DFT results

* LiCa (Pm-3m), (110) surface: r2SCAN+rVV10 E<sub>surf</sub> 0.55 J m⁻²
* Si: silicon with 1 B added and 2 Si removed, structure 50a811: PBEsol energy relative to the initial configuration -2.80 eV
* three-coordinated vacancy in the HfO<sub>2</sub> layer of a HfO<sub>2</sub> (4 nm)/SiO<sub>2</sub> (3.85 nm) stack: r2SCAN (Freysoldt) E<sub>bind</sub> 0.000 eV, memory window ΔV<sub>th</sub> 4.10 V, base-10 logarithm of the retention time t<sub>ret</sub> in s 10.3, base-10 logarithm of the erase time t<sub>erase</sub> in s 0.0495
* Al<sub>3</sub>InP<sub>4</sub> with a thickness of 1.5 µm and a doping concentration of 2 × 10¹⁵ cm⁻³: diode avalanche simulation with ionisation coefficients from HSE06-matched PBE bands and PBE phonons BV 96.6 V